First-principles data

Formula, Symmetry, Case, Functional, Remark, Result
Ta4Rh, I4/m, -1.5% biaxial strain in the (001) plane, r2SCAN meta-GGA, -, atomic volume 16.9 Å³ per atom
Sc3In3WO12, R3, -, HSE06 hybrid DFT, -, calculated smallest valence-to-conduction band gap at the same k-point 4.572 eV
Ga3Al3N5P, Pmm2, -, r2SCAN meta-GGA, -, atomic volume 12.2 Å³ per atom
SrCa5Pt3Li3, Cm, under 2 GPa pressure, TM, "doubtful: the average over energy may be far from the value at the Fermi level itself, and can even change the other way", DOS within ~0.4 eV of EF 0.549 states/eV per atom
TaMoNiAl, F-43m, -, SevenNet-0 (machine-learned potential), -, formation enthalpy -0.32 eV per atom
Zn2SbV3O8, R-3m, -, DFT (PBEsol), not the ground state, atomic volume 11.2 Å³ per atom
Ti3Ru2Cu, P4/mmm, "+2.4% uniaxial strain along [001], other dimensions held", r2SCAN meta-GGA, -, DOS within ~0.2 eV of EF 0.658 states/eV per atom; total energy per atom referenced to zero strain 5.828 meV atom⁻¹; σ_uniaxial (tensile > 0) 5.813 GPa
RuIn3, P42/mnm, +0.5% uniaxial strain along [100], r2SCAN meta-GGA, -, total energy per atom referenced to zero strain 0.198 meV atom⁻¹; σ_uniaxial (tensile > 0) 0.600 GPa